First-principles data

revPBE gives L11 NiCu (remark: doubtful) an average DOS within approximately ±0.2 eV of the Fermi level of 0.826 states/eV per atom and a spin polarization around the Fermi energy of -29.82 %.
DFT (r2SCAN) gives C15 ZrV2 (+2.4% biaxial (001) strain at constant perpendicular cell length) an average DOS within approximately ±0.2 eV of the Fermi level of 2.357 states/eV per atom, an energy relative to the unstrained structure of 16.73 meV/atom and an average in-plane stress (tensile positive) of 6.019 GPa.
DFT (r2SCAN) predicts that PrAu2Cd (space group Fm-3m, No. 225) (+2.25% biaxial (001) strain at constant perpendicular cell length) (remark: not the ground state; doubtful: the cells may be in different spin or electronic states, so their differences needn't come from the stated change) has an average DOS within approximately ±0.2 eV of the Fermi level of 1.779 states/eV per atom, an average band velocity magnitude at E_F of 2.043 10⁵ m/s, a spin polarization around the Fermi energy of 67.38 % and a largest on-site spin moment of 2.060 μB.
DFT (r2SCAN) predicts that CdCuS2 (space group R3m, No. 160) (fixed CdMnS2 cell) has an average DOS within approximately ±0.2 eV of the Fermi level of 0.717 states/eV per atom and an average band velocity magnitude at E_F of 3.085 10⁵ m/s.
DFT-PBEsol predicts that Fe3Co2 (space group Fmmm, No. 69) (+2.25% biaxial (001) strain at constant perpendicular cell length) has an average DOS within approximately ±0.2 eV of the Fermi level of 1.088 states/eV per atom, a spin polarization around the Fermi energy of -50.54 %, a largest on-site spin moment of 2.501 μB, an energy relative to the unstrained structure of 13.57 meV/atom and an average in-plane stress (tensile positive) of 9.057 GPa.
DFT-PBEsol predicts that Pt2Ge (space group P63/mmc) (at 20 GPa) has an average DOS within approximately ±0.2 eV of the Fermi level of 0.590 states/eV per atom.
WC predicts that Fe2Pd (space group I4/mmm, No. 139) (fixed Fe2Ni cell) has an average DOS within approximately ±0.2 eV of the Fermi level of 1.232 states/eV per atom and an average band velocity magnitude at E_F of 3.256 10⁵ m/s.
DFT-PBE gives NbTaN2 (space group P-3m1, No. 164) an average DOS within approximately ±0.2 eV of the Fermi level of 0.270 states/eV per atom, an average band velocity magnitude at E_F of 4.418 10⁵ m/s, a shear modulus (VRH average) of 193.5 GPa, a polycrystalline Young's modulus (Hill) of 481.8 GPa, a second-order elastic constant C11 of 494.3 GPa and a second-order elastic constant C12 of 255.2 GPa.
DFT-PBE predicts that PdAu (space group R-3m, No. 166) (remark: doubtful) has an average DOS within approximately ±0.2 eV of the Fermi level of 0.629 states/eV per atom.
DFT (r2SCAN) predicts that beta-Ti3Au (space group Pm-3n, No. 223) (+2% biaxial (001) strain at constant perpendicular cell length) has an average DOS within approximately ±0.2 eV of the Fermi level of 0.956 states/eV per atom, an energy relative to the unstrained structure of 12.65 meV/atom and an average in-plane stress (tensile positive) of 6.402 GPa.
DFT (r2SCAN) gives SrHfZn2 (space group P4/mmm, No. 123) (+2% [001] uniaxial strain, lateral dimensions fixed) an average DOS within approximately ±0.2 eV of the Fermi level of 0.468 states/eV per atom.
DFT (r2SCAN) predicts that ZrTiN2 (space group P4/mmm) has an average DOS within approximately ±0.2 eV of the Fermi level of 0.413 states/eV per atom.
MS2 predicts that TiHfCN (space group R3m, No. 160) has an average DOS within approximately ±0.2 eV of the Fermi level of 0.274 states/eV per atom and an average band velocity magnitude at E_F of 7.109 10⁵ m/s.
DFT-PBEsol gives NaHgBr2 (space group R-3m, No. 166) (fixed NaAuBr2 cell) an average DOS within approximately ±0.2 eV of the Fermi level of 0.783 states/eV per atom and an average band velocity magnitude at E_F of 2.492 10⁵ m/s.
DFT (r2SCAN) predicts that Zr2Ti3N5 (space group I4/mmm) (-0.75% biaxial strain in the (001) plane) has an average DOS within approximately ±0.2 eV of the Fermi level of 0.394 states/eV per atom.
DFT-PBEsol predicts that hexagonal tungsten carbide (space group P-6m2, No. 187) has an average DOS within approximately ±0.2 eV of the Fermi level of 0.145 states/eV per atom.
DFT-PBE gives a 2D form of NbWS4 an average DOS within approximately ±0.2 eV of the Fermi level of 0.454 states/eV per atom.
DFT-PBE gives W6RhPt (space group P4/mmm, No. 123) an average DOS within approximately ±0.2 eV of the Fermi level of 0.889 states/eV per atom.
DFT (r2SCAN) gives Ir2Cu (space group P4/mmm) an average DOS within approximately ±0.2 eV of the Fermi level of 1.247 states/eV per atom.
revPBE gives PdNi3 (space group P4/mmm) (-3.6% uniaxial strain along [110], other dimensions held) an average DOS within approximately ±0.2 eV of the Fermi level of 1.682 states/eV per atom, a spin polarization around the Fermi energy of -78.96 % and a largest on-site spin moment of 0.730 μB.
DFT-PBE predicts that TiSi (space group Cmmm) (-0.8% biaxial strain in the (010) plane) has an average DOS within approximately ±0.2 eV of the Fermi level of 0.578 states/eV per atom, an energy relative to the unstrained structure of 1.215 meV/atom and an average in-plane stress (tensile positive) of -1.593 GPa.
revPBE gives ZrTi2MoN4 (space group R3m) (at 4.5 GPa) an average DOS within approximately ±0.2 eV of the Fermi level of 0.454 states/eV per atom.
rev-vdW-DF2 gives Ta2W2Mo (space group Fmm2) (-1.6% uniaxial strain along [001]) an average DOS within approximately ±0.2 eV of the Fermi level of 0.558 states/eV per atom, an energy relative to the unstrained structure of 3.734 meV/atom and a uniaxial stress σ (positive in tension) of -4.467 GPa.
DFT-PBEsol predicts that Re6InGeC2 (space group P4/mmm, No. 123) has an average DOS within approximately ±0.2 eV of the Fermi level of 0.953 states/eV per atom.
revPBE predicts that BaPt5 (space group P6/mmm) has an average DOS within approximately ±0.2 eV of the Fermi level of 0.633 states/eV per atom.
optB88-vdW predicts that HfSnSi (space group Fdd2) (at 1.5 GPa) has an average DOS within approximately ±0.2 eV of the Fermi level of 0.343 states/eV per atom.
DFT (r2SCAN) predicts that Ti2CH (space group R-3m, No. 166) (fixed Hf2CH cell) has an average DOS within approximately ±0.2 eV of the Fermi level of 0.583 states/eV per atom and an average band velocity magnitude at E_F of 3.201 10⁵ m/s.
DFT-PBEsol predicts that Co2HfSi2 (space group I4/mmm, No. 139) has an average DOS within approximately ±0.2 eV of the Fermi level of 0.492 states/eV per atom.
RPBE gives In2Au2O3Te3 (space group C2) an average DOS within approximately ±0.2 eV of the Fermi level of 0.180 states/eV per atom.
DFT-PBE predicts that FePtNi2 (space group R-3m, No. 166) (uniaxially strained by +1% along [0001]) has an average DOS within approximately ±0.2 eV of the Fermi level of 1.022 states/eV per atom, an average band velocity magnitude at E_F of 3.367 10⁵ m/s, a spin polarization around the Fermi energy of -63.49 % and a largest on-site spin moment of 2.712 μB.
DFT-PBE predicts that NaCl-type hafnium carbide ((110) in-plane biaxial strain of -3%) has an average DOS within approximately ±0.2 eV of the Fermi level of 0.141 states/eV per atom, an energy relative to the unstrained structure of 41.99 meV/atom and an average in-plane stress (tensile positive) of -18.14 GPa.
DFT (LDA) predicts that FeNi3B2 (space group Fmm2, No. 42) has an average DOS within approximately ±0.2 eV of the Fermi level of 0.822 states/eV per atom, a spin polarization around the Fermi energy of -27.81 % and a largest on-site spin moment of 1.639 μB.